DFT results

Crystal; Symmetry; Case; Functional; Result; measured
Ce₂AsCl₂I; P4mm, #99; +1% [001] uniaxial strain; PBEsol; "unit-cell parameter a 4.333 angstrom; c-axis length 7.971 angstrom; crystallographic density Dx 6.136 g/cm³; average nearest-neighbor distance ⟨dNN⟩ 2.979 angstrom; minimum first-shell distance around Cl 2.911 angstrom; first-shell Cl bond distance (max.) 3.064 angstrom"; -
YScGaN3; Imm2; at 5 GPa; r2SCAN; "unit-cell parameter a 3.185 angstrom; length of lattice vector b 4.649 angstrom; c-axis length 9.481 angstrom; crystallographic density Dx 5.810 g/cm³; average nearest-neighbor distance ⟨dNN⟩ 2.186 angstrom; minimum first-shell distance around Ga 2.115 angstrom"; -
ordered Ba₀.₂₅Ca₀.₇₅GeO₃; Pm, #6; -; PBEsol; "unit-cell parameter a 5.360 angstrom; length of lattice vector b 7.549 angstrom; c-axis length 5.363 angstrom; crystallographic density Dx 5.663 g/cm³; average nearest-neighbor distance ⟨dNN⟩ 2.007 angstrom; angle β between the conventional lattice vectors a and c 90.25 °"; -
CoNi5Al; I4mm; -; r2SCAN; "unit-cell parameter a 2.534 angstrom; c-axis length 23.79 angstrom; crystallographic density Dx 8.248 g/cm³; average nearest-neighbor distance ⟨dNN⟩ 2.458 angstrom"; -
zircon-type scandium vanadate; I4₁/amd, #141; -2.4% [001] uniaxial strain; HSE06; "unit-cell parameter a 6.839 angstrom; c-axis length 5.962 angstrom; crystallographic density Dx 3.808 g/cm³; average nearest-neighbor distance ⟨dNN⟩ 1.766 angstrom; minimum first-shell distance around Sc 2.154 angstrom; first-shell Sc bond distance (max.) 2.316 angstrom"; "unstrained ScVO4 (I41/amd): density 3600 kg/m³; unstrained ScVO4 (zircon, I41/amd): a = 6.779, c = 6.135 Å (300 K, neutron powder diffraction)"
Cs₂SnCl₂At₂; I4/mmm, #139; under 1 GPa pressure; HSE06; "unit-cell parameter a 5.576 angstrom; c-axis length 19.01 angstrom; crystallographic density Dx 4.919 g/cm³; average nearest-neighbor distance ⟨dNN⟩ 3.171 angstrom; minimum first-shell distance around Cs 3.694 angstrom; first-shell Cs bond distance (max.) 4.023 angstrom"; -
KRuO₃; P2₁/c, #14; -; HSE06; "unit-cell parameter a 7.270 angstrom; length of lattice vector b 5.448 angstrom; c-axis length 11.58 angstrom; crystallographic density Dx 3.096 g/cm³; average nearest-neighbor distance ⟨dNN⟩ 1.956 angstrom; angle β between the conventional lattice vectors a and c 118.3 °"; -
TaNbCo₃Al₃; P4mm, #99; (001) in-plane biaxial strain of +2%; r2SCAN; "unit-cell parameter a 3.921 angstrom; c-axis length 7.245 angstrom; crystallographic density Dx 7.925 g/cm³; average nearest-neighbor distance ⟨dNN⟩ 2.490 angstrom; minimum first-shell distance around Ta 2.416 angstrom; first-shell Ta bond distance (max.) 2.416 angstrom"; -